Simulation summary

Q: What does HSE06 hybrid DFT give for a Hf atom (bonded to 5 O at 1.94 to 2.41 Å and 1 F at 1.99 Å; bonded to the added F; 0.6 Å into the amorphous HfO2 from the interface) at an O vacancy with added F (charge +1; 1.1 Å into the amorphous InGa3Zn2O8 from the interface) in a stack of a-HfO2 on a-InGa3Zn2O8 (remark: one small model of the interface; includes a wider rearrangement of the stack)?
A: The intrinsic-atomic-orbital (IAO) charge of Hf (ground state) is 1.61 e.

Task: estimate the HSE06 hybrid DFT result for a Hf atom (bonded to 6 O at 2.06 to 2.23 Å; 1.9 Å from the defect's centre; 1.5 Å into the monoclinic HfO2 from the interface) at an O vacancy (charge +1; spin moment 1 μB; 0.7 Å into the monoclinic HfO2 from the interface) in a stack of monoclinic HfO2(001) on amorphous SiO2 (remark: one small model of the interface).
Answer: intrinsic-atomic-orbital (IAO) charge of Hf (ground state) 1.42 e